GeHf (space group Cmcm, no. 63) by r²SCAN => formation energy -0.68 eV per atom